amorphous oxide of In and Ga in the atomic ratio 1:1, O atom (bonded to 3 In and 1 Ga; 2.71 Å from the defect) at an O vacancy holding one H (charge -1; as H on metal; the missing O was bonded to 3 In; nearest metals In at 1.7 Å, In at 1.9 Å, In at 2.4 Å, Ga at 3.4 Å and In at 3.4 Å) | DFT (r2SCAN) (remark: not checked against measurements; a learned potential made the glass; metals trap two of the electrons, and in HSE06 such forms are almost never as stable as charge +1; without the cell's charged background, about 0.2 eV higher per unit of positive charge; with the core hole its sign may differ) | initial-state O 1s core-level shift (CLS) from the mean O binding energy in the defect-free film: -0.07 eV | defect-induced initial-state shift in the O 1s binding energy of the same atom: -0.01 eV
amorphous In-Ga-Zn oxide (In:Ga:Zn = 2:1:3), O atom (bonded to 1 In and 3 Zn; 3.25 Å from the defect) at an O vacancy holding two H (charge +2; as one H on metal and a hydroxyl; the missing O was bonded to 1 In and 2 Zn; nearest metals Zn at 1.9 Å, In at 2.2 Å, Zn at 2.4 Å, In at 3.1 Å and Zn at 3.6 Å) | DFT (r2SCAN) (remark: not checked against measurements; a learned potential made the glass; without the cell's charged background, about 0.2 eV higher per unit of positive charge; with the core hole its sign may differ) | initial-state O 1s core-level shift (CLS) from the mean O binding energy in the defect-free film: -0.60 eV | defect-induced initial-state shift in the O 1s binding energy of the same atom: 0.17 eV
amorphous In-Zn oxide (In:Zn = 1:3), O atom (bonded to 2 In and 2 Zn; 3.91 Å from the defect) at interstitial H (charge +1; as a hydroxyl; nearest metals Zn at 2.4 Å, Zn at 2.5 Å, Zn at 2.6 Å, In at 2.7 Å and Zn at 2.8 Å) | DFT (r2SCAN) (remark: not checked against measurements; a learned potential made the glass; includes a lasting rearrangement of the glass; without the cell's charged background, about 0.2 eV higher per unit of positive charge; with the core hole its sign may differ) | initial-state O 1s core-level shift (CLS) from the mean O binding energy in the defect-free film: 0.45 eV | defect-induced initial-state shift in the O 1s binding energy of the same atom: 0.06 eV
amorphous indium gallium zinc oxide with an atomic ratio of In:Ga:Zn = 1:1:2, O atom (bonded to 2 In and 2 Zn; 2.65 Å from the defect) at an O vacancy holding two H (charge +2; as one H on metal and a hydroxyl; the missing O was bonded to 1 In and 3 Zn; nearest metals Zn at 2.0 Å, Zn at 2.0 Å, In at 2.1 Å, Zn at 2.4 Å and Zn at 3.6 Å) | DFT (r2SCAN) (remark: not checked against measurements; a learned potential made the glass; without the cell's charged background, about 0.2 eV higher per unit of positive charge; with the core hole its sign may differ) | initial-state O 1s core-level shift (CLS) from the mean O binding energy in the defect-free film: -0.05 eV | defect-induced initial-state shift in the O 1s binding energy of the same atom: 0.13 eV